First-principles data

According to HSE06+D3(BJ), an ultrathin sheet of PtSSe in No. 164 (4 layers) (remark: doubtful: this k-mesh is coarse for a metal) has an IP of 4.62 eV.

According to r2SCAN+D3(BJ), an ultrathin sheet of PbLa2I2 in No. 166 (1 layer) has an energy of cleavage of 0.20 J/m².

According to SCAN+rVV10, the V_P^{0} defect in GaBPAs in No. 160 (under -1.2% of biaxial strain in the (0001) plane (on the ordered crystal's own axes), 28-atom cell) has a computed largest gap near EF of 0.546 eV and a computed ε(lowest unoccupied) − ε(highest occupied) of 0.214 eV.

At the r2SCAN meta-GGA level, a (010)-oriented Sc3As2 surface in No. 62 (7.7 Å film) shows a computed E_gap of 0.00 eV.